BaCa2Ti2H14 (I4/mmm)
functional: r²SCAN
pressure coefficient of the band gap dE_g/dP: -4.8 meV/GPa
calculated hydrostatic deformation potential of the gap (dE_g/dlnV): 0.28 eV
calculated direct band gap deformation potential ∂E$_{g}$,dir/∂ln V: -0.86 eV
bulk modulus B: 58.3 GPa

PaTa6Cl18 (R-3)
functional: r²SCAN+rVV10
pressure coefficient of the band gap dE_g/dP: 14.5 meV/GPa
calculated hydrostatic deformation potential of the gap (dE_g/dlnV): -0.29 eV
calculated direct band gap deformation potential ∂E$_{g}$,dir/∂ln V: -0.17 eV
d ln M/d ln V: 0.01
bulk modulus B: 19.9 GPa

Ba2P6O17 (P21)
functional: r²SCAN
pressure coefficient of the band gap dE_g/dP: 75.3 meV/GPa
calculated hydrostatic deformation potential of the gap (dE_g/dlnV): -2.43 eV
calculated direct band gap deformation potential ∂E$_{g}$,dir/∂ln V: -2.43 eV
bulk modulus B: 32.3 GPa

Ag$_{2}$P$_{2}$O$_{7}$ (#12)
functional: r²SCAN
pressure coefficient of the band gap dE_g/dP: -4.1 meV/GPa
calculated hydrostatic deformation potential of the gap (dE_g/dlnV): 0.29 eV
calculated direct band gap deformation potential ∂E$_{g}$,dir/∂ln V: 0.09 eV
d ln M/d ln V: -0.14
bulk modulus B: 72.1 GPa